Simulation summary

crystal & symmetry & method & alloy formation enthalpy from the I-42d parent compounds Hf2FePtSb2 and Hf2FePdSb2 [meV per atom] \\
\hline
Hf4Fe2PdPtSb4 & I-4, #82 & r²SCAN+rVV10 & 0.258 \\